Calculated properties

monoclinic HfO2, Mg dopant on a Hf site complexed with a W dopant on a Hf site (MgHf–WHf), charge 0, atom: O with 1 W at 1.82 Å, 1 Hf at 2.16 Å and 1 Mg at 2.38 Å, 1.8 Å from the defect; PBEsol ΔSCF on r²SCAN geometries (remark: such values missed their lab check); O 1s XPS chemical shift vs. the equivalent site in the defect-free crystal 0.60 eV; O 1s core-level binding energy shift relative to the average over O sites in the perfect crystal 0.36 eV
amorphous Al2O3 on amorphous InGaZnO4, O atom (bonded to 1 Ga at 1.83 Å, 1 Al at 1.86 Å and 1 Zn at 1.98 Å; 3.0 Å from the defect's centre; 0.8 Å into the amorphous InGaZnO4 from the interface) at a Ga vacancy with added 2 H (charge -1; 2.3 Å into the amorphous InGaZnO4 from the interface) in a stack; r²SCAN ΔSCF on HSE06 geometries (remark: atoms' shifts narrowly missed their lab check; one small model of the interface; includes a wider rearrangement of the stack; an unsure alignment; the passivant doesn't stay bonded at the defect); O 1s core-electron binding energy shift (ΔCEBE), zeroed at the interior average of the amorphous InGaZnO4 film without the defect -0.16 eV
HfSiO4 on Si(001), O atom (bonded to 1 Si at 1.62 Å and 2 Hf at 2.21 to 2.30 Å; 2.2 Å from the defect's centre; 5.3 Å into the amorphous HfSiO4 from the interface) at an O vacancy (charge 0; 5.7 Å into the amorphous HfSiO4 from the interface) in a stack; PBEsol ΔSCF on HSE06 geometries (remark: atoms' shifts narrowly missed their lab check; one small model of the interface); defect-induced shift in the O 1s binding energy of the same atom 0.05 eV; initial-state term of ΔEB(O 1s) relative to the same atom in the defect-free model 0.21 eV; O 1s ΔBE, final-state part (with defect minus without, same atom) -0.16 eV
amorphous indium zinc oxide with an atomic In:Zn ratio of 5:1, O atom (neighbours In at 2.14 Å (which has 6 O), In at 2.17 Å (5 O), In at 2.20 Å (6 O), In at 2.46 Å (6 O); 3.7 Å from the defect) at an O vacancy holding one H (charge -1; as H on metal; the missing O was bonded to 3 In; nearest metals In at 1.7 Å, In at 2.0 Å, In at 2.3 Å, In at 2.9 Å and Zn at 3.4 Å); LAK ΔSCF on r²SCAN geometries (remark: not checked against measurements; a learned potential made the glass; the structure isn't a minimum in HSE06; it may ionize in a larger cell; metals trap two of the electrons, and in HSE06 such forms are almost never as stable as charge +1; without the cell's charged background, about 0.2 eV higher per unit of positive charge); O 1s core-level shift (CLS) from the mean O binding energy in the pristine film -0.39 eV
SiO2 on Si0.5Ge0.5(001) pseudomorphic to Si, O atom (bonded to 2 Si at 1.62 to 1.65 Å with an angle of 132°; 3.1 Å from the defect's centre; 1.5 Å into the amorphous SiO2 from the interface) at a Si dangling bond (backed by two Si and one Ge, a centre of the Pb family) (charge 0; spin moment 1 μB; 0.9 Å into the Si0.5Ge0.5 from the interface) in a stack; HSE06 ΔSCF (remark: atoms' shifts narrowly missed their lab check; one small model of the interface; the alloy is an ordered stand-in; the mean of any spin-split line); defect-induced shift in the O 1s binding energy of the same atom -0.03 eV
amorphous gallium zinc oxide with an atomic Ga:Zn ratio of 1:1, O atom (of a hydroxyl; neighbours Zn at 1.99 Å (which has 4 O), Zn at 2.03 Å (4 O), Zn at 2.10 Å (4 O); H at 1.007 Å; 1.01 Å from the defect) at interstitial H (charge -1; as a hydroxyl; nearest metals Zn at 2.4 Å, Zn at 2.4 Å, Zn at 2.5 Å, Zn at 2.6 Å and Ga at 2.7 Å); r²SCAN ΔSCF (remark: a learned potential made the glass; metals trap two of the electrons; includes a lasting rearrangement of the glass; without the cell's charged background, about 0.2 eV higher per unit of positive charge); O 1s core-level shift (CLS) from the mean O binding energy in the pristine film 0.86 eV
amorphous indium gallium oxide with an atomic In:Ga ratio of 2:1, O atom (neighbours Ga at 1.93 Å (which has 5 O), In at 2.13 Å (5 O), In at 2.14 Å (5 O); 2.8 Å from the defect) at an O vacancy (charge 0; the missing O was bonded to 2 In and 1 Ga; nearest metals Ga at 1.7 Å, In at 1.9 Å, In at 2.4 Å, In at 3.0 Å and Ga at 3.1 Å); LAK ΔSCF on r²SCAN geometries (remark: not checked against measurements; a learned potential made the glass); O 1s core-level shift (CLS) from the mean O binding energy in the pristine film -0.27 eV
monoclinic-phase (001) HfO2 on top of a-SiO2, O atom (bonded to 3 Si at 1.73 to 1.89 Å; 5.3 Å from the defect's centre; 2.9 Å into the amorphous SiO2 from the interface) at an O vacancy (charge +2; 3.4 Å into the amorphous SiO2 from the interface) in a stack; r²SCAN ΔSCF on HSE06 geometries (remark: atoms' shifts narrowly missed their lab check; one small model of the interface; atoms move off their sites); defect-induced shift in the O 1s binding energy of the same atom 2.89 eV
α-quartz GeO2, Ti dopant on a Ge site (TiGe), charge 0, atom: O with 1 Ge at 1.74 Å and 1 Ti at 1.81 Å, 1.8 Å from the defect; r²SCAN ΔSCF (remark: such values missed their lab check); ΔEB(O 1s) relative to the perfect crystal -0.65 eV; initial-state component of the oxygen 1s XPS chemical shift, referenced to the defect-free host -0.34 eV; final-state term of the O 1s CLS (referenced to the defect-free bulk) -0.31 eV
amorphous HfO2 on an amorphous InGa3Zn2O8 substrate, O atom (bonded to 1 Ga at 1.81 Å and 2 Zn at 1.92 to 1.93 Å; 5.3 Å from the defect's centre; 0.3 Å into the amorphous InGa3Zn2O8 from the interface) at an O vacancy (charge 0; 1.1 Å into the amorphous HfO2 from the interface) in a stack; r²SCAN ΔSCF on HSE06 geometries (remark: atoms' shifts narrowly missed their lab check; one small model of the interface); O 1s core-electron binding energy shift (ΔCEBE), zeroed at the interior average of the amorphous InGa3Zn2O8 film without the defect -0.93 eV
4H-SiC/SiO2 heterostructure formed on the polar faces, O atom (bonded to 2 Si at 1.64 to 1.66 Å with an angle of 163°; 3.5 Å from the defect's centre; 1.0 Å into the amorphous SiO2 from the interface at the Si face (0001) of 4H-SiC) at an O vacancy with added F (charge +1; 0.9 Å into the amorphous SiO2 from the interface at the Si face (0001) of 4H-SiC) in a stack; r²SCAN ΔSCF on HSE06 geometries (remark: atoms' shifts narrowly missed their lab check; one small model of the interface); defect-induced shift in the O 1s binding energy of the same atom 0.46 eV
α-cristobalite SiO2 (101) with silanol number αOH = 4.9 nm⁻² (single silanols), O atom (in C10H28GeO2SbSi2; bonded to C and Ge; accepting an H bond from O; one of 2 alike) of the adsorbed product of the step O-Ge(OEt)3* + Sb(SiMe3)3 → O-Ge(OEt)2(Sb(SiMe3)2)* + SiMe3(OEt) (earlier: Ge(OEt)4 binds at O-H and loses OEt as EtOH), coverage = 0.61/nm2; PBEsol ΔSCF on r²SCAN+rVV10 geometries (remark: not checked against measurements; the product may have lower forms; less sure, as electrons probably drifted into a level that the hole pulls down); core-level O 1s binding-energy shift (relative to O bonded to C and Ge in gaseous Ge(OEt)4) 0.12 eV